Simulation summary

We ran PBEsol on the band of the O-H stretch of weakly hydrogen-bonded OH bonded to Si (the higher in wavenumber of 2 such; one mode per cell) at the reacting site after the step Hf-O-H* + AlMe3 → Hf-O-AlMe2* + CH4 (earlier: HfCl4 binds at O-H and loses Cl as HCl, then H2O replaces the grafted group's Cl with OH, releasing HCl (three times)) on α-cristobalite SiO2(101) slab bearing 4.9 single silanols (≡Si-OH) per square nanometer of surface (cell area 1.6 nm²) (remark: such values missed their lab check in r2SCAN+rVV10; the product may have lower forms) and found that its harmonic vibrational wavenumber ν̃ is 3655 cm^-1.

When Re at the Si position in 4H-silicon carbide [P63mc] (most stable configuration of each charge state) is calculated with DD-r²SCAN (remark: not checked against measurements), the relaxation volume ΔV_rel of the 0 charge state is 6.8 Å^3, the slope of the defect formation energy versus biaxial strain in the (001) plane (tensile positive) for charge state 0 is -182 meV/%, the strain derivative of the defect formation energy for uniaxial stress along [100] (tensile strain positive), charge state 0, minimum over defect orientations is -80 meV/% and the maximum ∂E_form/∂ε over orientations, uniaxial tension along [100] with lateral relaxation, charge state 0 is -56 meV/%.

When a C atom (bonded to 3 H and Si; one of 3 alike) of intact adsorbed SiMe3Cl on clean (0001) surface of hexagonal La2O3 (adsorbed at a surface density of 0.83 × 10¹⁴ per cm²) is calculated with r²SCAN ΔSCF on r²SCAN+rVV10 geometries (remark: not checked against measurements; at best metastable, as a reacted form is lower), the initial-state part of the C 1s shift relative to C bonded to 3 H and Si in gaseous SiMe3Cl is 0.40 eV.

We ran PBE0-D3(BJ)//ωB97X-D3(BJ) on the reaction of Nb(CH3)3Cl2 with N2H4 to form Nb(NH2NH)(CH3)3Cl and HCl in the gas phase (remark: the same calculation in ωB97M-V missed its lab check on activation energies; a lower saddle may exist; a far lower saddle may exist) and found that its ΔH‡ (298 K, singlet path, vs. separated reactants) is 19.4 kJ mol⁻¹.

When cubic BN (F-43m) with C on 6.25% of the B sites (5.3×10²¹ cm⁻³) (periodic array of neutral dopants, at the undoped r2SCAN lattice, site symmetry 3m, no spin-orbit coupling) is calculated with LAK on r²SCAN geometries (remark: not checked against measurements), the mag. moment/dopant is 1 μ_B, the C magnetic moment is 0.46 μ_B and the magnetization on the sites adjacent to C is 0.12 μ_B.

We ran HSE06 on Ca at the Hf position next to F at the O position in monoclinic hafnium oxide [P21/c] (charge 0, spin 1/2, on the O site with 3 Hf at a mean 2.08 Å, about C1 symmetry, nucleus: O with 2 Hf at 2.04 to 2.12 Å, 1 O at 2.13 Å and 1 Ca at 2.35 Å, with the most spin) (remark: this charge is never the stable one) and found that its ¹⁷O isotropic hyperfine coupling constant is -46.8 MHz, its ¹⁷O dipolar hyperfine coupling T (A∥ = a_iso + 2T) is -97.4 MHz, its ¹⁷O CQ is -10.7 MHz, its nuclear quadrupole coupling asymmetry η is 0.26, its Voronoi spin population of the atom is 0.613 electrons and its Ns↑ − Ns↓ in the atom's PAW sphere is 0.010 electrons.

We ran r2SCAN on diffusion of the pair of substitutional B and a vacancy on Si sites along the (131) twin boundary in C54 TiSi2 (with a the shortest axis and c the longest) (remark: not checked against measurements) and found that its point-defect segregation energy from bulk TiSi2 (negative if exothermic) is -1.66 eV.

When the reaction AlCl3* → AlCl2* + Cl* on Al/Sc-terminated Al3Sc(111) precovered with 2.5 (MeCp) per nm² (surface cell area 2.03 nm²) is calculated with RPBE//rev-vdW-DF2 (remark: the saddle has no imaginary mode on a rigid slab; the surface itself rearranges; the layer rearranges into a higher form than its reference, and a lower one may exist; may include a further rebuilding of the surface), the transition-state level on the energy profile, with the gas-phase reactant as zero is 0.23 eV.

When C on As's site next to interstitial H in zinc-blende AlAs [F-43m] (charge -2, C2v symmetry, local vibrational mode: the 2nd highest of 14) is calculated with RPBE at r²SCAN's lattice, the harmonic vibrational frequency (64-site supercell, single k-point) is 1142 cm^-1.

When H at the S position in galena (lead sulfide) is calculated with r²SCAN+rVV10, the net atomic charge of H from Bader analysis, defect charge state +1 is -0.45 e.

We ran r²SCAN+rVV10 on initially clean amorphous Al2O3 with 0.9 O atoms per nm² replaced by S (1.11 nm² surface cell) (remark: from a provisional projection; one patch of a glass that a learned potential made) and found that its mean ICOHP per S–Al bond, added S with 2 Al neighbours is -6.67 eV and its mean ICOBI per S–Al bond, added S with 2 Al neighbours is 0.95.

When Si(i) diffusion in vanadium nitride [P-6m2] is calculated with r2SCAN (remark: not checked against measurements), the 3D migration barrier is 2.54 eV and the solution energy at the highest saddle point, relative to bulk Si is 10.70 eV.

We ran r2SCAN on the 13 non-hydroxyl O atoms (those within 4 Å of the defect) at interstitial H (charge +1; as a hydroxyl; nearest metals Zn at 2.5 Å, Ga at 2.5 Å, Zn at 2.6 Å, Zn at 2.9 Å and Zn at 3.1 Å) in amorphous Ga-Zn oxide (Ga:Zn = 1:2) (remark: not checked against measurements; a learned potential made the glass; without the cell's charged background, about 0.2 eV higher per unit of positive charge) and found that its site-averaged initial-state O 1s CLBE shift relative to the same sites without the defect is 0.16 eV.

When the reaction CH3N(CH)NH2* → CH3NCH* + NH2* on W(110) is calculated with rev-vdW-DF2 (remark: not checked against measurements), the ΔEr (each adsorbed species calculated separately) is -2.43 eV.

We ran HSE06 + one-dimensional multiphonon theory on Hg on Mg's site in MgO [Fm-3m] (net spin 2 μB at charge +2 and 1 μB at charge +1) (remark: other routes probably dominate; depends on where the coupling is taken; such values missed their lab check badly, and real capture can be far faster) and found that its direct multiphonon hole capture cross-section at 300 K, charge state +1 is 5.3e-22 cm², its direct multiphonon hole capture cross-section at 150 K, charge state +1 is 6.5e-23 cm², its direct multiphonon hole capture cross-section at 450 K, charge state +1 is 1.5e-21 cm², its hole capture coefficient Cp at 300 K by direct multiphonon capture, initial charge state +1 is 4.1e-15 cm³/s and its thermal activation energy of σp near 300 K, hole capture by the defect in charge state +1 is 0.07 eV.

When NO adsorbed on C2H5-precovered Ru(0001) with 4.9 C2H5 per nm² (surface cell area 1.02 nm²) is calculated with optB88-vdW//rev-vdW-DF2 (remark: the same calculation in rev-vdW-DF2 missed its lab check on clean surfaces; the layer has a lower arrangement that the search missed; the search may have missed a lower arrangement of the layer), the energy of adsorption (negative = exothermic) is -2.96 eV and the ΔE_ads relative to the clean surface (positive = weaker adsorption) is -0.17 eV.

When dissolved Cd in Os [P63/mmc] is calculated with PBEsol on r²SCAN geometries (remark: the same calculation in r2SCAN missed its lab check on differences between solutes), the equilibrium Ea for diffusion via vacancies, from the ground-state site is 6.07 eV.

We ran HSE06-D3(BJ) on r²SCAN+rVV10 geometries on a parallel-stacked MgBr2 (top)/ZrSe2 (bottom) bilayer in the AbC BcA configuration (stacking written from the bottom layer up, anion sites capitalized, lattice mismatch fully accommodated by strain) (remark: not checked against measurements; sensitive to the layer spacing, which this method didn't relax) and found that its relative stacking energy (AbC AbC taken as zero) is 15.70 meV per unit cell.

We ran r²SCAN+rVV10//rev-vdW-DF2 on the bond-breaking step SiH4* → SiH3* + H* on silicon-precovered iridium (211), 3.7 Si nm⁻² (surface cell area 1.09 nm²) (remark: the same calculation in rev-vdW-DF2 missed its lab check on clean surfaces' barriers; no saddle was found on the path; a reactant or product has no intact minimum; further bonds break past the saddle) and found that its Ea,app along the proposed path (gas-phase reactant as reference) is -0.18 eV.

When the reaction CoCp(CO)2(g) + 5 O2(g) → Co(s) + 5 CO2(g) + 2 CO(g) + 5/2 H2(g) is calculated with r²SCAN+rVV10//rev-vdW-DF2 (remark: this method missed its lab check, putting depositions too far uphill), the ΔE_elec of reaction is -18.30 eV, the Gibbs free energy of reaction at 200 °C and 1 bar partial pressure of each gas is -20.68 eV, the Gibbs free energy of reaction at 300 °C and 1 bar partial pressure of each gas is -21.09 eV and the Gibbs free energy of reaction at 400 °C and 1 bar partial pressure of each gas is -21.52 eV.

When a T-phase (P42/nmc) Hf0.5Zr0.5O2 (110) film with 6 layers of metal ions and vacuum on both sides (3.6 × 3.6 × 5.2 Å indexing cell, Hf,Zr alternating planes, 2 N for 3 O, 1× on each face per 26 Å²) is calculated with r²SCAN+rVV10 (remark: not checked against measurements; the bare film is only metastable; it may have no barrier to the lower form; only metastable), the substitution energy relative to the bare film per 3 O replaced with 2 N, with NH3 as reactant and H2O as product (negative if favourable) is 5.243 eV and the IE shift vs. bare film (from bulk Ev, avg. of both faces) is -0.60 eV.

When Y at the Al position next to a vacancy on the Al sublattice in aluminum nitride (charge -1, spin 1, about Cs symmetry, nucleus: Al with 4 N at 1.78 to 1.92 Å, 3.14 Å from the atom with the most spin, mean of 2 alike) is calculated with HSE06 (remark: the isotropic part lacks core polarization), the isotropic hyperfine parameter a for ²⁷Al is -3.03 MHz and the axial part b of the aluminum-27 hyperfine interaction (A∥ = A_iso + 2b) is 0.37 MHz.

We ran r²SCAN ΔSCF on an O atom (bonded to 2 Si at 1.62 to 1.65 Å with an angle of 141°; 1.9 Å from the defect's centre; 3.3 Å into the amorphous SiO2 from the electrode's outer plane) at an O vacancy (1.7 Å into the amorphous SiO2 from the electrode's outer plane) in a stack of a-SiO2 between two W(110) contacts (1.8 extra O/nm²) (remark: atoms' shifts narrowly missed their lab check; one small model of the interface; the stack has a lower, rebuilt form; the shift's zero is unsure by a few tenths of an eV) and found that its O 1s XPS peak shift toward higher binding energy relative to the mean line of defect-free a-SiO2 at 3–5.5 Å from the metal is -0.68 eV.

We ran r²SCAN ΔSCF on r²SCAN+rVV10 geometries on a Si atom (in H6NSi3; bonded to 2 H and N, and to N of the surface; Si-N 1.76 Å, Si-surface N 1.78 Å; one of 2 alike) of reacted trisilylamine (split into H6NSi3 (on N and Si) and 3 × H (on Si)) on beta-Si3N4 (0001) (clean surface) (adsorbed at a surface density of 0.67 × 10¹⁴ per cm²) (remark: its lab check passed, but had no case like this; the surface is metastable, as it has a lower form; other products may be lower) and found that its EB(Si 2p3/2) (adsorbate-free surface E_vac = 0, calibrated to one experimental line) is 107.43 eV, its Si 2p3/2 core-level shift with respect to the substrate line is 0.62 eV, its initial-state component of the Si 2p3/2 binding energy shift with respect to the substrate line is 0.39 eV and its final-state term of ΔEB(Si 2p3/2) relative to the substrate peak is 0.23 eV.